harmonic transition-state theory on RPBE//rev-vdW-DF2 predicts that the reaction CHOH* → CH* + OH* on Ir(100) has a log10 of the forward rate constant in s⁻¹ (200 °C) of 5.9, a log10 of the forward rate constant in s⁻¹ (300 °C) of 7.0, a log10 of the forward rate constant in s⁻¹ (400 °C) of 7.8 and a log10 of the backward rate constant in s⁻¹ (300 °C, per site at unit coverages) of 0.8.
harmonic transition-state theory on rev-vdW-DF2 predicts that the reaction Ni(CH2CHCH2)(Cp)* → Ni(CH2CHCH2)* + (Cp)* on Ni/Si-terminated NiSi(111) precovered with 2.6 N(CH3)2 per nm² (1.16 nm² cell) (remark: this method missed its lab check on clean surfaces' barriers; the layer rearranges into a higher form than its reference, and a lower one may exist; the barrier may be too high, as the path starts above the reactants' lowest state; may be too fast, as any rise to the separated fragments isn't counted) has a log10 of the forward rate constant in s⁻¹ (200 °C) of 4.6, a log10 of the forward rate constant in s⁻¹ (300 °C) of 6.0 and a log10 of the forward rate constant in s⁻¹ (400 °C) of 7.0.
harmonic transition-state theory on optB88-vdW//rev-vdW-DF2 gives Ru(CO)4(ads) → Ru(CO)3(ads) + CO(ads) on the Al-terminated (100) surface of RuAl at a CH3 precoverage of 5.6 nm⁻² (surface cell area 1.07 nm²) (remark: the same calculation in rev-vdW-DF2 missed its lab check on clean surfaces' barriers; the layer rearranges into a higher form than its reference, and a lower one may exist; may be too fast, as any rise to the separated fragments isn't counted) a log10 of the forward rate constant in s⁻¹ (200 °C) of 11.4, a log10 of the forward rate constant in s⁻¹ (300 °C) of 11.7, a log10 of the forward rate constant in s⁻¹ (400 °C) of 11.8 and a log10 of the reaction probability per collision from the gas (300 °C, if the layer doesn't block it) of 0.0.
harmonic transition-state theory on r²SCAN+rVV10//rev-vdW-DF2 predicts that scission of surface-bound CCHCHCHCC into surface-bound CCHCHCHC and a carbon adatom on Rh(100) (remark: the same calculation in rev-vdW-DF2 missed its lab check on barriers) has a log10 of the forward rate constant in s⁻¹ (200 °C) of 1.5, a log10 of the forward rate constant in s⁻¹ (300 °C) of 3.6, a log10 of the forward rate constant in s⁻¹ (400 °C) of 5.0 and a log10 of the backward rate constant in s⁻¹ (300 °C, per site at unit coverages) of -4.1.
harmonic transition-state theory on RPBE//rev-vdW-DF2 predicts that the reaction Ru(dmbd)(CO)3* → Ru(CH3C(CH)C(CH2)CH3)(CO)3* + H* on Ru(10-15) (dmbd: 2,3-dimethylbutadiene) (remark: it probably has a faster way to split) has a log10 of the forward rate constant in s⁻¹ (200 °C) of 8.2, a log10 of the forward rate constant in s⁻¹ (300 °C) of 9.1, a log10 of the forward rate constant in s⁻¹ (400 °C) of 9.8, a log10 of the backward rate constant in s⁻¹ (300 °C, per site at unit coverages) of -1.2 and a log10 of the reaction probability per collision from the gas (300 °C) of 0.0.
harmonic transition-state theory on r²SCAN+rVV10//rev-vdW-DF2 gives the dissociation of adsorbed CH3OH into adsorbed CH3O and H on N(CH3)2-precovered Mo(321) (3.6 N(CH3)2 per nm²) (surface cell area 1.11 nm²) (remark: the same calculation in rev-vdW-DF2 missed its lab check on clean surfaces' barriers) a log10 of the forward rate constant in s⁻¹ (200 °C) of 12.2, a log10 of the forward rate constant in s⁻¹ (300 °C) of 12.3, a log10 of the forward rate constant in s⁻¹ (400 °C) of 12.4 and a log10 of the backward rate constant in s⁻¹ (300 °C, per site at unit coverages) of -6.0.
harmonic transition-state theory on RPBE//rev-vdW-DF2 predicts that the surface reaction CNH2_ads → NH2_ads + C_ads at the Al-terminated (100) surface of NiAl has a log10 of the forward rate constant in s⁻¹ (200 °C) of 9.5, a log10 of the forward rate constant in s⁻¹ (300 °C) of 10.2, a log10 of the forward rate constant in s⁻¹ (400 °C) of 10.7 and a log10 of the backward rate constant in s⁻¹ (300 °C, per site at unit coverages) of -8.6.
harmonic transition-state theory on r²SCAN+rVV10//rev-vdW-DF2 predicts that the reaction Hf(cyclo[CCHCHCHCH])Cp(NH)* → Hf(cyclo[CCHCHCHCH])(Cp)* + NH* on Hf/N-terminated HfN(100) (remark: the same calculation in rev-vdW-DF2 missed its lab check on barriers) has a log10 of the forward rate constant in s⁻¹ (200 °C) of -12.5, a log10 of the forward rate constant in s⁻¹ (300 °C) of -8.2, a log10 of the forward rate constant in s⁻¹ (400 °C) of -5.2 and a log10 of the backward rate constant in s⁻¹ (300 °C, per site at unit coverages) of 6.9.
harmonic transition-state theory on RPBE//rev-vdW-DF2 predicts that SiH2Cl2* → SiH2Cl* + Cl* on the Ni-terminated (100) surface of δ-Ni2Si (b < a < c setting) with 2.9 CH2CHCH2/nm² preadsorbed (surface cell area 1.05 nm²) (remark: the layer rearranges into a higher form than its reference, and a lower one may exist) has a log10 of the forward rate constant in s⁻¹ (200 °C) of 1.1, a log10 of the forward rate constant in s⁻¹ (300 °C) of 3.2, a log10 of the forward rate constant in s⁻¹ (400 °C) of 4.6, a log10 of the backward rate constant in s⁻¹ (300 °C, per site at unit coverages) of 3.1 and a log10 of the reaction probability per collision from the gas (300 °C, if the layer doesn't block it) of -13.7.
harmonic transition-state theory on r²SCAN+rVV10//rev-vdW-DF2 gives (CH3)3CN* dissociation into CH3C(CH2)(CH3)N* and H* on the Si-terminated (112) surface of tetragonal MoSi2 with 7.3 preadsorbed N atoms per nm² (surface cell area 1.24 nm²) (remark: the same calculation in rev-vdW-DF2 missed its lab check on clean surfaces' barriers; the surface itself rearranges; an adsorbed state may be short-lived; the layer has a lower arrangement that the search missed; may include a further rebuilding of the surface) a log10 of the forward rate constant in s⁻¹ (200 °C) of -4.7, a log10 of the forward rate constant in s⁻¹ (300 °C) of -1.7 and a log10 of the forward rate constant in s⁻¹ (400 °C) of 0.5.
harmonic transition-state theory on RPBE//rev-vdW-DF2 gives the reaction Ni(CH2CHCH2)(Cp)* → Ni(cyclo[CCHCHCHCH])(CH2CHCH2)* + H* on Al-terminated Ni2Al3(10-11) (remark: the path may rise further; only an estimate, as no saddle converged) a log10 of the forward rate constant in s⁻¹ (200 °C) of 9.9, a log10 of the forward rate constant in s⁻¹ (300 °C) of 10.3, a log10 of the forward rate constant in s⁻¹ (400 °C) of 10.6 and a log10 of the reaction probability per collision from the gas (300 °C) of -4.0.
harmonic transition-state theory on r²SCAN+rVV10//rev-vdW-DF2 gives the reaction CH3CH2CH2* → CH3CHCH2* + H* on Sc/Si-terminated ScSi(010) (axes c < a < b) (remark: the same calculation in rev-vdW-DF2 missed its lab check on barriers) a log10 of the forward rate constant in s⁻¹ (200 °C) of 5.5, a log10 of the forward rate constant in s⁻¹ (300 °C) of 6.9, a log10 of the forward rate constant in s⁻¹ (400 °C) of 7.9 and a log10 of the backward rate constant in s⁻¹ (300 °C, per site at unit coverages) of 9.7.